DFT results

We ran r2SCAN+rVV10 on tetragonal NbFr2I2Br4 in #139 and found that its Nb–Br nearest-neighbor distance is 2.58 Å, its Nb–I nearest-neighbor distance is 2.83 Å and its Fr–Br nearest-neighbor distance is 3.93 Å.
When monoclinic MnAgP2S6 in #5 is calculated with r2SCAN+rVV10, the P–S nearest-neighbor distance is 2.01 Å, the Mn–S nearest-neighbor distance is 2.41 Å and the Ag–S nearest-neighbor distance is 2.68 Å.